First-principles data

When a lithium dopant on an aluminum site (LiAl) in alpha-aluminum trifluoride in #167 is calculated with HSE06 (remark: this charge state isn't settled), the nearest-neighbour Li–F distance, charge state -2 is 1.92 angstrom and the lithium displacement from the lattice site in the -2 charge state is 0.01 angstrom.